{"compound": "(110)-oriented rocksalt SeSn surface", "space_group": "Fm-3m", "system": "14.7 Å thick", "method": "r2SCAN", "γ_surf [J/m²]": 0.3}
{"compound": "(110)-oriented AlCa2Sr surface", "space_group": "P4mm", "system": "5.4 Å thick", "method": "SevenNet-0 (machine-learned potential)", "γ_surf [J/m²]": 0.3}
{"compound": "(100)-oriented AcOPZn surface", "space_group": "P4/nmm", "system": "14.3 Å thick", "method": "mBEEF", "remark": "doubtful: it includes the strain energy of another functional's geometry", "γ_surf [J/m²]": 0.8}
{"compound": "(001)-oriented InKS surface", "space_group": "Cmcm", "system": "9.0 Å thick", "method": "HISS", "remark": "doubtful: it includes the strain energy of another functional's geometry", "γ_surf [J/m²]": 0.2}
{"compound": "(010)-oriented Co5Ga6Ni surface", "space_group": "Cmmm", "system": "12.0 Å thick", "method": "HISS", "remark": "doubtful: it includes the strain energy of another functional's geometry", "γ_surf [J/m²]": 0.8}
{"compound": "(110)-oriented Al5Co4Rh surface", "space_group": "P4/mmm", "system": "8.1 Å thick", "method": "r2SCAN", "γ_surf [J/m²]": 2.3}
{"compound": "CaPtPdGa5", "space_group": "Imm2", "system": "(010) surface, 11.0 Å film", "method": "SevenNet-l3i5 (machine-learned potential)", "γ_surf [J/m²]": 0.7}
{"compound": "(001)-oriented PPdTi surface", "space_group": "Pnma", "system": "3.6 Å thick", "method": "PBEsol", "γ_surf [J/m²]": 2.0}
{"compound": "(010)-oriented O6SrW2 surface", "space_group": "C2/m", "system": "17.6 Å thick", "method": "PET-MAD-S 1.6 (machine-learned potential)", "γ_surf [J/m²]": 1.0}
{"compound": "(0001)-oriented GaRhZn2 surface", "space_group": "P63/mmc", "system": "15.8 Å thick", "method": "HSE06", "remark": "doubtful: it includes the strain energy of another functional's geometry", "γ_surf [J/m²]": 1.1}
{"compound": "MnNi3Ga2", "space_group": "P-3m1", "system": "(10-10) surface, 14.0 Å film", "method": "PBEsol", "γ_surf [J/m²]": 1.9}
{"compound": "(10-10)-oriented Cu2V surface", "space_group": "P6/mmm", "system": "7.2 Å thick", "method": "rev-vdW-DF2", "remark": "doubtful: it includes the strain energy of another functional's geometry", "γ_surf [J/m²]": 2.5}